Computed values

Q: What does r2SCAN give for the Mo (bcc) grain boundary (Σ3, twist, (110) plane) with As solute (0.84 nm² per solute atom) (remark: not checked against measurements)?
A: The free-surface segregation energy from a substitutional site in bulk Mo (negative if bound) (solute at its most stable site on either fracture surface) is -2.69 eV.